Formula & Symmetry & System & Theory & Result \\
\hline
zinc-blende germanium carbide & - & - & PBEsol & cell volume per atom 11.9 A^3/atom \\
AlSiS & R-3m, no. 166 & at 2 GPa & TM & theoretical lowest direct bandgap 1.768 eV \\
Cu$_{2}$Ga$_{2}$Te$_{3}$S & C2, no. 5 & - & PBEsol & ΔH$_{f}$ -0.31 eV/atom \\
Hg$_{3}$Zn$_{2}$Te$_{5}$ & I-4m2, no. 119 & -2.4% uniaxial strain along [001] & PBEsol & total energy per atom referenced to zero strain 1.594 meV/atom; uniaxial stress σ (positive in tension) -0.650 GPa \\
ZrTaAu$_{8}$ & Cmmm, no. 65 & - & PBEsol & softest optical mode frequency at q = 0 (negative if unstable) 58.87 cm⁻¹ \\
YRu2AlSi & I4mm & - & PBEsol & softest optical mode frequency at q = 0 (negative if unstable) 103.8 cm⁻¹ \\
Nb$_{4}$Co & I4/m, no. 87 & on the lattice of Nb4Rh & r2SCAN & softest optical mode frequency at q = 0 (negative if unstable) 113.4 cm⁻¹ \\
Ti$_{4}$PtZn & Cmmm, no. 65 & - & PBEsol & incompressibility 150 GPa \\
VPd$_{7}$ & Fm-3m, no. 225 & - & r2SCAN & softest optical mode frequency at q = 0 (negative if unstable) 63.32 cm⁻¹ \\
mercury(II) cyanamide & P2$_{1}$/c, no. 14 & - & DD-RSH-CAM & theoretical lowest direct bandgap 4.229 eV \\
La2Co5NiCu4 & Cmmm & - & PET-OMat-S (machine-learned potential) & incompressibility 115 GPa \\
SrAg$_{2}$GaZn & Imm2, no. 44 & - & PBEsol & polycrystalline longitudinal sound velocity 3.305 km s⁻¹; transverse sound velocity v$_{t}$ of the polycrystalline aggregate 1.173 km s⁻¹; Debye temperature from elastic wave velocities 143.2 K \\